Calculated properties

## Hf1 O4 Zr1 in Pc, No. 7, complex of Sc at the Hf position and W at the Hf position, spin-1/2 center of approximate C1 symmetry in the 0 charge state, polar o-phase, Hf and Zr ordered on alternate (001) planes
r²SCAN on HSE06 geometries results
net spin on all the Hf atoms: 0.01 electrons
net spin on all the O atoms: 0.21 electrons
net spin on all the Sc atoms: 0.00 electrons
net spin on all the W atoms: 0.73 electrons
net spin on all the Zr atoms: 0.04 electrons

## monoclinic HfO2 in P21/c, In on Hf's site next to Si on Hf's site, charge 0, spin 1/2, about C1 symmetry
r²SCAN on HSE06 geometries results
remark: a lower, rearranged state exists
net spin on all the Hf atoms: -0.02 electrons
net spin on all the In atoms: 0.00 electrons
net spin on all the O atoms: 1.02 electrons
net spin on all the Si atoms: 0.00 electrons

## Hf1 O4 Si1 in I41/amd, No. 141, complex of P at the Si position and an O vacancy, q = 0, S = 1/2, approximate Cs symmetry
DD-PBE0 on HSE06 geometries results
remark: this charge is never the stable one
net spin on all the Hf atoms: 0.57 electrons
net spin on all the O atoms: 0.27 electrons
net spin on all the P atoms: 0.14 electrons
net spin on all the Si atoms: 0.02 electrons